{"formula": "rhombohedral ZnMgTlBO₃Br₂", "sg": "R3", "xc": "DFT (PBEsol)", "mean electron mass [electron masses]": 0.56}
{"formula": "monoclinic InK₂RbCl₄", "sg": "P2/m", "xc": "MVS", "mean electron mass [electron masses]": 0.72}
{"formula": "rhombohedral IrNaTe₂", "sg": "R3m", "xc": "DFT (PBEsol)", "mean electron mass [electron masses]": 0.20}
{"formula": "tetragonal YLuPBiO₈", "sg": "I4̄m2", "xc": "TASK", "mean electron mass [electron masses]": 0.80}
{"formula": "monoclinic ZnSnPb₂Se₄", "sg": "Pm", "xc": "DFT (PBEsol)", "mean electron mass [electron masses]": 0.44}
{"formula": "orthorhombic HHgOF", "sg": "Pnma", "xc": "AM05", "mean electron mass [electron masses]": 0.38}
{"formula": "orthorhombic GaAlCaTe₄", "sg": "Ama2", "xc": "TASK", "mean electron mass [electron masses]": 0.31}
{"formula": "tetragonal Zn₂PBr", "sg": "P4̄m2", "xc": "r2SCAN meta-GGA", "mean electron mass [electron masses]": 0.35}
{"formula": "triclinic Al₂CdSeTe₃", "sg": "P1", "xc": "DFT-LDA", "remark": "doubtful", "mean electron mass [electron masses]": 0.20}
{"formula": "tetragonal SnZn₂Se₄", "sg": "I4̄2m", "xc": "SG4", "mean electron mass [electron masses]": 0.12}
{"formula": "monoclinic PbBaS₂", "sg": "Pm", "xc": "MN15-L", "mean electron mass [electron masses]": 0.33}
{"formula": "orthorhombic ZrBi₂O₅", "sg": "Cmc2₁", "xc": "r2SCAN meta-GGA", "mean electron mass [electron masses]": 0.44}
{"formula": "monoclinic HgZn₃Se₂STe", "sg": "Pm", "xc": "r2SCAN meta-GGA", "mean electron mass [electron masses]": 0.10}
{"formula": "trigonal ZnSrO₂", "sg": "P3₁21", "xc": "HSE06 hybrid DFT", "mean electron mass [electron masses]": 0.37}
{"formula": "orthorhombic AuNCO", "sg": "Cmcm", "xc": "r²SCAN+D3(BJ)", "mean electron mass [electron masses]": 0.79}
{"formula": "CaPdP2O6", "sg": "R3", "xc": "WC", "mean electron mass [electron masses]": 0.63}